Computed values

Crystal & Space group & Functional & Result \\
\hline
Ta5Co4Mo & P4/mmm & HISS & min. optical phonon freq. at Γ (imag. as negative) 34.68 cm^-1 \\
Ti$_2$N$_2$S & P-3m1 & r2SCAN & atomic volume 12.1 Å3/atom \\